{"formula": "compacted amorphous SiO₂", "case": "one HCl molecule, at one cell's bottleneck, in a ring of 7 Si and 7 O atoms, centred 1.89 Å from the nearest atom of the undisturbed glass, closest contact H to O 1.53 Å", "xc": "PBE0-D3(BJ) on r2SCAN+rVV10 geometries", "remark": "not checked against measurements; the glass is a bond-switching model; for the intact gas, which may also react with the glass", "activation energy of permeability (peak of the lowest-barrier path across the glass, gas-phase reference) [eV]": 2.59, "overall diffusion barrier along the optimal minimum-energy path (MEP) through the glass, referenced to the lowest-energy site [eV]": 2.61}
{"formula": "Si₂N₂O glass", "case": "one Kr atom, at one cell's bottleneck, in a ring of 5 Si, 4 N and 1 O atoms, centred 2.04 Å from the nearest atom of the undisturbed glass, closest contact Kr to Si 2.46 Å", "xc": "PBE0-D3(BJ) on r2SCAN+rVV10 geometries", "remark": "not checked against measurements; a learned potential made the glass", "activation energy of permeability (peak of the lowest-barrier path across the glass, gas-phase reference) [eV]": 6.35, "overall diffusion barrier along the optimal minimum-energy path (MEP) through the glass, referenced to the lowest-energy site [eV]": 5.44}